Crystal	Space group	System	Functional	Remark	Result	experimental value
rhombohedral CdPb	R-3m	(11-20) facet, film thickness 6.8 Å	PBEsol	-	mean distance to the nearest neighbour 2.995 Å; distance between the film's outermost nuclei 4.864 Å; shortest distance between two atoms 2.976 Å	-
trigonal CrCdSTe	P3m1	(11-20) facet, film thickness 3.8 Å	PBEsol	-	electron affinity 4.29 eV	-
rhombohedral Pb8SeS3Te4	R-3m	-	PBEsol	-	hole mass (harmonic mean over directions) 0.105 m_e; energy of mixing from Pb2SeTe and Pb2STe in the R-3m structure 1.988 meV/atom	-
GaAlNP	P3m1	Sn substituting for Ga, under +2% of biaxial strain in the (0001) plane (on the ordered crystal's own axes), 1 in 9	PBEsol	-	calculated gap between filled and empty levels 0.000 eV	-
trigonal AuCoAs2	P-3m1	-	SevenNet-l3i5 (machine-learned potential)	-	energy of formation -0.15 eV per atom	-
tetragonal Mn2NiZn	P4/mmm	-	SevenNet-0 (machine-learned potential)	-	energy of formation -0.05 eV per atom	-
SbAs	R3m	-	PBE	-	density 6.094 g/cm³; mean distance to the nearest neighbour 2.757 Å; mean distance from Sb to its 3 nearest neighbours 2.757 Å; mean distance from As to its 3 nearest neighbours 2.757 Å	SbAs (allemontite, R-3m): density = 6 g/cm³
rhombohedral Sc2YInO6	R3	neutral In interstitial, periodic cell with 40 atoms	PBEsol	-	largest shift of a host atom 1.303 Å	-
B2O3	R-3c	sheet, 2 layers	LDA	-	ionization potential 7.45 eV	-
Si	C2/m	(001) surface, 20.4 Å film, hydrogen-capped	PBEsol	-	calculated smallest direct gap 0.718 eV	bulk Si (diamond, Fd-3m): smallest direct gap = 3.4 eV (approximate)
Ru2Sb2TeS	P21	(100) surface, 11.9 Å film	revPBE	doubtful: it includes the strain energy of another functional's geometry	surface energy 0.81 J/m²	-
tetragonal SiGe2N4	I-42d	neutral Si-site vacancy, 28-atom cell, chemical potentials of the pure elements	r2SCAN	-	defect formation energy 10.50 eV	-
HfN	P63/mmc	(10-10) surface, 10.9 Å film	r2SCAN	-	density of states within about 0.2 eV of the Fermi level 0.364 states/eV per atom	-
Pt2CuAl	P4/mmm	Ga substituting for Al, 1 in 8	r2SCAN	-	lattice constant a 3.970 Å; lattice constant c 3.501 Å; mean distance from the doped site to its 12 nearest neighbours 2.712 Å; change in volume per atom 0.213 %	-
θ-Al2Cu	I4/mcm	(101) surface, 5.6 Å film	EAM (force field)	-	surface energy 1.22 J/m²	-
rhombohedral ScTaC2	R-3m	-	PBEsol	-	lattice constant a 3.173 Å; lattice constant c 15.78 Å	-